Formula	Symmetry	Case	Method	Energy relative to the unstrained structure [meV atom⁻¹]	Mean in-plane normal stress in the tension-positive convention [GPa]
YScN2	C2/m	+2% biaxial strain in the (001) plane	GGA-PBEsol	12.23	7.522
MgZnCl4	C2/m	+0.8% biaxial strain in the (100) plane	PBE+D3(BJ)	0.779	0.708